Relaxed structures from a DFT study of Zn on Ga's site at the Ga core of the Lomer edge dislocation in GaP (F-43m)

They can include metastable forms and reference structures, such as a clean host or a free molecule. Learned potentials proposed many of the starting structures, and made any amorphous part.

The defect in the dipole's cell (Ga279P280Zn, charge -1), relaxed in r2SCAN:
560
Lattice="19.1433 -19.3605 -1.9294 19.1434 19.3605 1.9258 0 0 15.4207" pbc="T T T"
Ga 19.17 -17.301 -0.002
P 17.366 -15.868 -0.002
P 21.185 -15.921 -0.002
Ga 19.656 -11.771 -0.002
Ga 23.492 -11.805 -0.002
Ga 15.909 -11.668 -0.002
Ga 12.146 -11.506 -0.002
P 25.49 -10.457 -0.003
P 21.593 -10.389 -0.003
P 10.207 -10.253 -0.001
P 14.077 -10.26 -0.002
P 17.82 -10.336 -0.002
Ga 8.298 -6.411 -0.001
Ga 12.124 -6.41 -0.002
Ga 15.874 -6.31 0
Ga 19.594 -6.219 -0.001
Ga 23.446 -6.211 0
Ga 27.372 -6.125 -0.003
Ga 31.319 -6.126 -0.003
P 10.209 -5.158 -0.002
P 6.461 -5.022 0
P 13.958 -5.021 -0.003
P 17.657 -4.847 -0.002
P 21.475 -4.834 0
P 25.352 -4.771 -0.004
P 33.346 -4.771 -0.003
P 29.348 -4.656 -0.003
Ga 9.005 -1.185 -0.002
Ga 11.428 -1.189 -0.003
Ga 5.329 -0.789 -0.001
Ga 15.109 -0.791 -0.01
Ga 1.471 -0.714 0
Ga 18.962 -0.747 -0.022
Ga 22.824 -0.674 -0.009
Ga 35.872 -0.669 -0.004
Ga 26.774 -0.575 -0.004
Ga 31.919 -0.575 -0.004
P 18.789 -18.648 1.926
Ga 21.397 -14.553 1.925
Ga 17.583 -14.507 1.925
P 23.406 -13.203 1.925
P 19.543 -13.141 1.925
P 15.836 -12.995 1.926
Ga 10.209 -8.961 1.927
Ga 14.068 -8.968 1.927
Ga 17.824 -8.996 1.926
Ga 21.597 -8.999 1.926
Ga 25.482 -9.027 1.926
Ga 29.347 -9.033 1.925
P 8.274 -7.702 1.927
P 12.143 -7.702 1.926
P 15.946 -7.628 1.927
P 19.691 -7.594 1.926
P 23.532 -7.618 1.926
P 27.415 -7.564 1.924
Ga 10.211 -3.878 1.926
Ga 6.582 -3.713 1.927
Ga 13.846 -3.713 1.925
Ga 17.474 -3.487 1.923
Ga 21.284 -3.458 1.925
Ga 25.216 -3.374 1.924
Ga 33.477 -3.372 1.924
Ga 29.343 -3.224 1.924
P 8.455 -2.424 1.926
P 11.968 -2.429 1.926
P 4.921 -2.127 1.927
P 15.505 -2.129 1.923
P 19.291 -2.067 1.93
P 23.143 -2.035 1.924
P 35.558 -2.033 1.924
P 27.148 -1.928 1.924
P 31.548 -1.928 1.924
Ga 7.863 1.833 1.926
Ga 12.567 1.827 1.924
Ga 3.887 2.013 1.927
Ga 16.54 2 1.916
Ga 20.393 2.048 1.918
Ga 24.173 2.116 1.924
Ga 34.528 2.119 1.924
Ga 27.7 2.573 1.924
Ga 31 2.575 1.925
P 10.207 2.984 1.926
P 5.99 3.33 1.927
P 14.431 3.329 1.925
P 18.379 3.437 1.924
P 22.193 3.491 1.925
P 25.757 3.769 1.925
P 32.944 3.771 1.924
P 29.35 4.12 1.925
Ga 8.266 7.416 1.927
Ga 12.144 7.415 1.928
Ga 16.066 7.55 1.925
Ga 19.903 7.585 1.925
Ga 23.651 7.691 1.926
Ga 27.413 7.855 1.925
P 10.205 8.883 1.927
P 14.066 8.902 1.927
P 17.965 8.97 1.927
P 21.738 9.024 1.926
P 25.482 9.101 1.926
Ga 19.967 13.138 1.926
Ga 23.689 13.051 1.925
Ga 16.108 13.151 1.926
P 18.09 14.533 1.926
P 21.902 14.521 1.926
Ga 19.17 -17.301 3.853
P 17.366 -15.868 3.853
P 21.185 -15.921 3.853
Ga 19.656 -11.772 3.853
Ga 23.492 -11.807 3.853
Ga 15.908 -11.67 3.854
Ga 12.145 -11.507 3.854
P 25.492 -10.46 3.852
P 21.593 -10.391 3.853
P 10.207 -10.253 3.854
P 14.075 -10.263 3.854
P 17.82 -10.339 3.853
Ga 8.298 -6.412 3.855
Ga 12.123 -6.41 3.854
Ga 15.874 -6.31 3.854
Ga 19.594 -6.224 3.853
Ga 23.448 -6.212 3.852
Ga 27.374 -6.127 3.852
Ga 31.32 -6.126 3.852
P 10.209 -5.158 3.855
P 6.462 -5.022 3.855
P 13.959 -5.022 3.854
P 17.66 -4.844 3.853
P 21.472 -4.832 3.853
P 25.353 -4.772 3.852
P 33.346 -4.771 3.852
P 29.348 -4.656 3.852
Ga 9.003 -1.187 3.854
Ga 11.426 -1.189 3.854
Ga 5.329 -0.789 3.855
Ga 15.103 -0.795 3.854
Ga 1.471 -0.714 3.855
Ga 18.952 -0.724 3.854
Ga 22.828 -0.675 3.853
Ga 35.872 -0.669 3.852
Ga 26.776 -0.576 3.853
Ga 31.919 -0.575 3.852
P 7.429 0.516 3.854
P 12.997 0.513 3.854
P 3.521 0.666 3.855
P 16.903 0.665 3.854
P 20.773 0.711 3.853
P 24.656 0.783 3.853
P 34.046 0.785 3.852
P 28.23 1.293 3.852
P 30.471 1.294 3.852
Ga 10.208 4.449 3.854
Ga 6.152 4.714 3.854
Ga 14.267 4.707 3.854
Ga 18.165 4.799 3.854
Ga 21.976 4.848 3.853
Ga 25.658 5.091 3.853
Ga 33.042 5.093 3.852
Ga 29.35 5.367 3.852
P 8.247 5.969 3.854
P 12.168 5.968 3.854
P 16.154 6.156 3.854
P 20.016 6.219 3.853
P 23.721 6.365 3.853
P 27.417 6.572 3.853
P 31.283 6.571 3.852
Ga 14.073 10.333 3.854
Ga 17.96 10.36 3.854
Ga 21.736 10.363 3.853
Ga 25.492 10.395 3.853
P 16.028 11.747 3.854
P 23.612 11.736 3.853
P 12.14 11.797 3.854
P 19.868 11.77 3.853
Ga 18.274 15.908 3.854
Ga 22.096 15.878 3.853
P 20.275 17.296 3.853
P 18.789 -18.648 5.781
Ga 21.396 -14.553 5.781
Ga 17.583 -14.507 5.781
P 23.405 -13.203 5.78
P 19.543 -13.14 5.781
P 15.836 -12.995 5.782
Ga 10.209 -8.962 5.782
Ga 14.068 -8.968 5.78
Ga 17.824 -8.997 5.781
Ga 21.597 -9 5.78
Ga 25.483 -9.027 5.779
Ga 29.348 -9.034 5.78
P 8.274 -7.703 5.782
P 12.142 -7.702 5.782
P 15.946 -7.628 5.78
P 19.691 -7.594 5.78
P 23.532 -7.618 5.779
P 27.416 -7.564 5.78
Ga 10.211 -3.878 5.783
Ga 6.582 -3.713 5.782
Ga 13.846 -3.713 5.783
Ga 17.474 -3.487 5.783
Ga 21.284 -3.458 5.781
Ga 25.216 -3.374 5.781
Ga 33.477 -3.372 5.78
Ga 29.343 -3.223 5.78
P 8.455 -2.424 5.782
P 11.968 -2.428 5.782
P 4.921 -2.127 5.783
P 15.505 -2.129 5.784
P 19.291 -2.067 5.777
P 23.143 -2.035 5.782
P 35.558 -2.033 5.779
P 27.148 -1.928 5.781
P 31.548 -1.928 5.78
Ga 7.863 1.833 5.782
Ga 12.567 1.827 5.784
Ga 3.887 2.013 5.783
Ga 16.54 2 5.791
Ga 20.393 2.048 5.788
Ga 24.173 2.116 5.783
Ga 34.527 2.119 5.779
Ga 27.7 2.573 5.781
Ga 31 2.575 5.78
P 10.207 2.984 5.782
P 5.99 3.33 5.782
P 14.431 3.329 5.783
P 18.379 3.437 5.783
P 22.193 3.491 5.781
P 25.757 3.77 5.78
P 32.944 3.771 5.78
P 29.35 4.12 5.78
Ga 8.267 7.414 5.781
Ga 12.144 7.414 5.781
Ga 16.067 7.55 5.782
Ga 19.903 7.585 5.782
Ga 23.651 7.691 5.78
Ga 27.412 7.854 5.78
P 10.206 8.883 5.781
P 14.066 8.902 5.781
P 17.965 8.97 5.781
P 21.738 9.024 5.78
P 25.482 9.101 5.78
Ga 19.967 13.138 5.781
Ga 23.689 13.052 5.781
Ga 16.108 13.151 5.782
P 18.09 14.533 5.781
P 21.902 14.521 5.781
Ga 19.17 -17.301 7.709
P 17.366 -15.868 7.708
P 21.184 -15.921 7.708
Ga 19.656 -11.771 7.708
Ga 23.491 -11.805 7.708
Ga 15.908 -11.668 7.709
Ga 12.146 -11.506 7.709
P 25.49 -10.457 7.708
P 21.592 -10.389 7.708
P 10.207 -10.254 7.709
P 14.077 -10.26 7.709
P 17.82 -10.336 7.709
Ga 8.298 -6.412 7.71
Ga 12.124 -6.41 7.71
Ga 15.874 -6.31 7.707
Ga 19.594 -6.219 7.706
Ga 23.446 -6.211 7.705
Ga 27.372 -6.125 7.708
Ga 31.319 -6.126 7.708
P 10.209 -5.158 7.71
P 6.461 -5.023 7.709
P 13.958 -5.022 7.711
P 17.657 -4.847 7.708
P 21.475 -4.834 7.706
P 25.352 -4.771 7.709
P 33.346 -4.771 7.707
P 29.348 -4.656 7.708
Ga 9.005 -1.185 7.71
Ga 11.428 -1.189 7.711
Ga 5.329 -0.789 7.71
Ga 15.109 -0.791 7.718
Ga 1.471 -0.714 7.71
Ga 18.963 -0.747 7.73
Ga 22.824 -0.674 7.715
Ga 35.872 -0.669 7.707
Ga 26.774 -0.575 7.71
Ga 31.919 -0.575 7.708
P 7.429 0.516 7.71
P 12.997 0.514 7.712
P 3.521 0.666 7.71
P 16.91 0.666 7.72
P 20.772 0.708 7.713
P 24.655 0.783 7.71
P 34.046 0.786 7.707
P 28.23 1.292 7.708
P 30.471 1.295 7.708
Ga 10.205 4.451 7.709
Ga 6.151 4.714 7.71
Ga 14.26 4.714 7.709
Ga 18.166 4.796 7.717
Ga 21.977 4.851 7.709
Ga 25.658 5.091 7.709
Ga 33.042 5.094 7.707
Ga 29.35 5.367 7.708
P 8.245 5.97 7.709
P 12.163 5.972 7.707
P 16.154 6.155 7.709
P 20.015 6.219 7.708
P 23.723 6.367 7.706
P 27.417 6.572 7.708
P 31.283 6.571 7.708
Ga 14.073 10.333 7.709
Ga 17.96 10.359 7.71
Ga 21.736 10.362 7.708
Ga 25.491 10.394 7.708
P 16.028 11.746 7.709
P 23.611 11.736 7.708
P 12.14 11.797 7.709
P 19.868 11.769 7.709
Ga 18.274 15.908 7.709
Ga 22.096 15.878 7.709
P 20.275 17.296 7.709
P 18.789 -18.648 9.636
Ga 21.396 -14.552 9.636
Ga 17.583 -14.506 9.636
P 23.405 -13.202 9.636
P 19.543 -13.14 9.636
P 15.836 -12.994 9.637
Ga 10.209 -8.961 9.637
Ga 14.07 -8.964 9.637
Ga 17.825 -8.992 9.636
Ga 21.596 -8.995 9.635
Ga 25.479 -9.023 9.636
Ga 29.346 -9.033 9.635
P 8.274 -7.703 9.637
P 12.143 -7.702 9.637
P 15.947 -7.623 9.637
P 19.691 -7.589 9.637
P 23.529 -7.612 9.637
P 27.414 -7.563 9.636
Ga 10.212 -3.877 9.637
Ga 6.58 -3.714 9.637
Ga 13.852 -3.706 9.639
Ga 17.498 -3.469 9.631
Ga 21.258 -3.443 9.623
Ga 25.206 -3.367 9.636
Ga 33.477 -3.372 9.635
Ga 29.34 -3.222 9.635
P 8.453 -2.427 9.635
P 11.968 -2.428 9.639
P 4.92 -2.127 9.638
P 15.511 -2.126 9.643
P 23.136 -2.034 9.641
P 35.558 -2.033 9.635
P 27.147 -1.929 9.636
P 31.548 -1.927 9.635
Ga 7.863 1.835 9.637
Ga 12.559 1.833 9.639
Ga 3.887 2.013 9.638
Ga 24.169 2.117 9.64
Ga 34.528 2.12 9.634
Ga 27.7 2.573 9.637
Ga 31.001 2.575 9.635
P 10.201 2.986 9.636
P 5.989 3.33 9.637
P 14.418 3.339 9.633
P 18.378 3.43 9.638
P 22.191 3.494 9.631
P 25.757 3.769 9.635
P 32.944 3.771 9.635
P 29.35 4.12 9.635
Ga 8.266 7.416 9.637
Ga 12.143 7.415 9.637
Ga 16.065 7.549 9.638
Ga 19.903 7.583 9.637
Ga 23.65 7.688 9.636
Ga 27.412 7.854 9.636
P 10.205 8.883 9.637
P 14.065 8.902 9.637
P 17.965 8.969 9.637
P 21.738 9.023 9.636
P 25.481 9.1 9.636
Ga 19.967 13.138 9.636
Ga 23.688 13.051 9.635
Ga 16.108 13.15 9.637
P 18.09 14.533 9.636
P 21.901 14.52 9.636
P 19.301 -2.061 9.65
Ga 16.52 2.008 9.659
Ga 20.401 2.035 9.664
Ga 19.17 -17.301 11.564
P 17.366 -15.868 11.563
P 21.184 -15.921 11.563
Ga 19.656 -11.77 11.563
Ga 23.491 -11.804 11.563
Ga 15.909 -11.668 11.564
Ga 12.146 -11.505 11.564
P 25.49 -10.457 11.563
P 21.592 -10.388 11.563
P 10.207 -10.254 11.564
P 14.077 -10.26 11.564
P 17.82 -10.335 11.564
Ga 8.298 -6.412 11.565
Ga 12.125 -6.409 11.564
Ga 15.88 -6.301 11.564
Ga 19.595 -6.211 11.563
Ga 23.436 -6.2 11.563
Ga 27.369 -6.123 11.563
Ga 31.318 -6.125 11.563
P 10.209 -5.158 11.565
P 6.461 -5.023 11.565
P 13.959 -5.021 11.564
P 17.662 -4.835 11.563
P 21.467 -4.816 11.563
P 25.349 -4.769 11.563
P 33.345 -4.771 11.563
P 29.347 -4.656 11.563
Ga 8.997 -1.191 11.565
Ga 11.416 -1.186 11.564
Ga 5.329 -0.788 11.565
Ga 15.108 -0.764 11.564
Ga 1.471 -0.714 11.565
Zn 18.916 -0.708 11.566
Ga 22.801 -0.651 11.563
Ga 35.872 -0.669 11.562
Ga 26.772 -0.573 11.563
Ga 31.92 -0.574 11.562
P 7.427 0.516 11.565
P 12.979 0.518 11.564
P 3.521 0.666 11.565
P 16.894 0.685 11.564
P 20.767 0.693 11.564
P 24.657 0.779 11.563
P 34.047 0.786 11.562
P 28.232 1.291 11.563
P 30.473 1.296 11.563
Ga 10.203 4.451 11.565
Ga 6.15 4.715 11.565
Ga 14.258 4.714 11.564
Ga 18.164 4.794 11.564
Ga 21.975 4.844 11.564
Ga 25.658 5.091 11.563
Ga 33.043 5.094 11.562
Ga 29.35 5.367 11.563
P 8.244 5.971 11.565
P 12.162 5.973 11.565
P 16.152 6.155 11.564
P 20.015 6.217 11.564
P 23.72 6.364 11.563
P 27.417 6.571 11.563
P 31.283 6.572 11.563
Ga 14.072 10.333 11.564
Ga 17.96 10.358 11.564
Ga 21.735 10.362 11.563
Ga 25.491 10.393 11.563
P 16.027 11.746 11.564
P 23.611 11.736 11.563
P 12.139 11.797 11.565
P 19.868 11.769 11.564
Ga 18.274 15.908 11.564
Ga 22.096 15.878 11.564
P 20.275 17.296 11.564
P 18.789 -18.648 13.491
Ga 21.396 -14.552 13.491
Ga 17.583 -14.506 13.491
P 23.405 -13.202 13.49
P 19.543 -13.14 13.491
P 15.836 -12.994 13.492
Ga 10.209 -8.961 13.492
Ga 14.07 -8.965 13.491
Ga 17.825 -8.992 13.491
Ga 21.596 -8.995 13.491
Ga 25.479 -9.023 13.49
Ga 29.346 -9.033 13.491
P 8.274 -7.703 13.492
P 12.143 -7.702 13.491
P 15.947 -7.624 13.491
P 19.691 -7.589 13.49
P 23.529 -7.612 13.489
P 27.414 -7.563 13.49
Ga 10.212 -3.877 13.492
Ga 6.58 -3.714 13.493
Ga 13.851 -3.706 13.49
Ga 17.497 -3.47 13.495
Ga 21.259 -3.443 13.503
Ga 25.206 -3.367 13.489
Ga 33.477 -3.372 13.49
Ga 29.34 -3.222 13.49
P 8.453 -2.427 13.494
P 11.968 -2.428 13.49
P 4.92 -2.127 13.493
P 15.51 -2.126 13.484
P 19.301 -2.062 13.479
P 23.136 -2.034 13.485
P 35.558 -2.033 13.49
P 27.147 -1.929 13.49
P 31.548 -1.927 13.49
Ga 7.862 1.835 13.492
Ga 12.559 1.833 13.49
Ga 3.887 2.013 13.493
Ga 16.518 2.009 13.468
Ga 20.4 2.036 13.464
Ga 24.169 2.117 13.487
Ga 34.528 2.12 13.489
Ga 27.7 2.573 13.489
Ga 31.001 2.575 13.49
P 10.201 2.987 13.493
P 5.989 3.33 13.492
P 14.417 3.339 13.496
P 18.377 3.43 13.49
P 22.191 3.493 13.497
P 25.757 3.769 13.491
P 32.944 3.772 13.49
P 29.35 4.12 13.49
Ga 8.265 7.417 13.493
Ga 12.143 7.415 13.493
Ga 16.065 7.549 13.491
Ga 19.903 7.583 13.49
Ga 23.65 7.688 13.49
Ga 27.412 7.854 13.49
P 10.204 8.884 13.493
P 14.065 8.902 13.492
P 17.965 8.969 13.492
P 21.738 9.023 13.491
P 25.481 9.1 13.491
Ga 19.967 13.138 13.491
Ga 23.689 13.051 13.491
Ga 16.107 13.15 13.492
P 18.09 14.533 13.492
P 21.901 14.52 13.491
P 7.428 0.516 15.419
P 12.997 0.514 15.416
P 3.521 0.666 15.421
P 16.91 0.666 15.407
P 20.772 0.708 15.414
P 24.655 0.783 15.417
P 34.046 0.786 15.417
P 28.23 1.292 15.417
P 30.471 1.295 15.418
Ga 10.204 4.451 15.42
Ga 6.15 4.715 15.42
Ga 14.26 4.715 15.42
Ga 18.165 4.796 15.411
Ga 21.977 4.851 15.418
Ga 25.658 5.091 15.417
Ga 33.043 5.094 15.418
Ga 29.35 5.367 15.418
P 8.245 5.971 15.42
P 12.163 5.972 15.422
P 16.153 6.155 15.419
P 20.015 6.219 15.42
P 23.723 6.368 15.42
P 27.417 6.572 15.418
P 31.283 6.572 15.417
Ga 14.072 10.333 15.42
Ga 17.96 10.359 15.419
Ga 21.735 10.362 15.418
Ga 25.491 10.394 15.418
P 16.027 11.746 15.42
P 23.611 11.736 15.419
P 12.139 11.797 15.42
P 19.868 11.769 15.419
Ga 18.274 15.908 15.419
Ga 22.096 15.878 15.419
P 20.275 17.296 15.419
